At the DFT (PBE) level, a 2D sheet of monoclinic S2Se2TaTi in C2/m, No. 12 (N = 2 layers) shows a calculated VBM–CBM gap of 0.00 eV.
According to GFN1-xTB (tight binding), NbWSe4 in Pm has a calculated VBM–CBM gap of 0.00 eV.